Computed values

Pb₄SeTe₃ in P4/mmm was studied in r²SCAN, where its calculated energy band gap equals 0.65 eV. In₂AlGaSe₆ in P1 was studied in DD-PBE0, where its calculated energy band gap equals 1.89 eV. Mg₂HfZr₃In₆ in I4mm was studied in AM05, where its calculated energy band gap equals 0.00 eV. SrCaZnAs₂ in Cmc2₁ (+1.6% biaxial strain in the (100) plane) was studied in HSE, where its calculated energy band gap equals 1.32 eV. SnSi₃ in R3m (-1.6% biaxial strain in the (0001) plane) was studied in MN15-L, where its calculated energy band gap equals 0.26 eV. Within DFT-LDA, PdSi₂ in Pnnm is found to have a calculated energy band gap of 0.00 eV. Cd₃SnTe₄ in R3̄m was studied in GGA-PBEsol, where its calculated energy band gap equals 0.00 eV. Within HSE12s, Rb₂LiTeH in P4/mmm is found to have a calculated energy band gap of 1.32 eV. Sr₃Ga₂S₆ in I4/mmm was studied in HSE, where its calculated energy band gap equals 0.00 eV. Na₂PdH₆ in Fm3̄m (+3% uniaxial strain along [001]) was studied in r²SCAN, where its calculated energy band gap equals 3.16 eV. TlTeH in P1̄ was studied in HSE, where its calculated energy band gap equals 0.31 eV. Within LAK, SnHfO₃ in R3m (-4.5% biaxial strain in the (0001) plane, other dimensions held) is found to have a calculated energy band gap of 3.20 eV.